First-principles data

RS-DDH run on ordered GaP0.8Sb0.2 (Cm, No. 8) finished: calculated E_gap = 1.38 eV
HSE06 hybrid DFT run on cubic double perovskite strontium aluminum niobate, +1% isotropic strain within the (110) plane finished: calculated E_gap = 4.42 eV
MS1 run on ordered GaTe0.25Se0.25S0.5 (Cm, No. 8), +2% biaxial strain parallel to (100), zero out-of-plane strain finished: calculated E_gap = 0.95 eV
GGA-PBEsol run on Sr3Al2SnGe (Imm2, No. 44) finished: calculated E_gap = 0.00 eV
GW (G0W0 from HSE06) run on Na4BaAs2 (R-3m, No. 166) finished: calculated E_gap = 1.33 eV
HSE06 hybrid DFT run on Mg2HgZn2Te5 (R3m), +4.5% shear strain between [0001] and [11-20] finished: calculated E_gap = 1.42 eV
HSE06 hybrid DFT run on LaYTl2Te3S (Pm, No. 6) finished: calculated E_gap = 1.62 eV
HSE06 hybrid DFT run on Ti4MoWAl6 (C2/m) finished: calculated E_gap = 0.00 eV
HSE06 hybrid DFT run on PtPdSe4 (P21/c, No. 14), +1.5% isotropic strain within the (001) plane finished: calculated E_gap = 0.77 eV
HISS+SOC run on Si2Ge3 (Imma) finished: calculated E_gap = 1.19 eV; vs expt.: Si0.4Ge0.6 (alloy, amorphous): optical gap = 1.53 eV (film, hydrogenated (about 10 at.% H), E04 gap (absorption 10^4 cm-1), photothermal deflection spectroscopy)
HSE06 hybrid DFT run on Cs2KZrOH5 (I4mm, No. 107), uniaxially strained by -0.5% along [100] finished: calculated E_gap = 3.08 eV
HSE06 hybrid DFT run on Pt4AgTiCu4 (Pmmm, No. 47) finished: calculated E_gap = 0.00 eV